{"formula": "GaIn3Se2Te2(100) surface", "sg": "C2", "case": "t_film = 12.2 Å", "xc": "DFT (LDA)", "electron affinity (EA) [eV]": 4.59}
{"formula": "Al2N5Sc3(110) surface", "sg": "C2/m", "case": "t_film = 11.6 Å", "xc": "DFT (r2SCAN)", "electron affinity (EA) [eV]": 3.88}
{"formula": "Be2CCaS(11-20) surface", "sg": "P3m1", "case": "t_film = 5.1 Å", "xc": "DFT (PBE)", "electron affinity (EA) [eV]": 2.08}
{"formula": "Bi2Br5Cl", "case": "ultrathin sheet", "xc": "optB88-vdW", "remark": "doubtful", "electron affinity (EA) [eV]": 4.52}
{"formula": "Ga2SSe", "sg": "P-3m1", "case": "ultrathin sheet, number of layers: 1", "xc": "PBE+D3(BJ)", "remark": "doubtful", "electron affinity (EA) [eV]": 3.97}
{"formula": "HgMgSeTe(11-20) surface", "sg": "R3m", "case": "t_film = 4.4 Å", "xc": "DFT (r2SCAN)", "electron affinity (EA) [eV]": 3.43}
{"formula": "indium(I) bromide (InBr)", "sg": "Cmcm", "case": "(010) surface, t_film = 18.1 Å", "xc": "DFT (PBE)", "electron affinity (EA) [eV]": 3.16}
{"formula": "Se3TeW2", "case": "ultrathin sheet", "xc": "DFT (PBE)", "remark": "doubtful", "electron affinity (EA) [eV]": 3.40}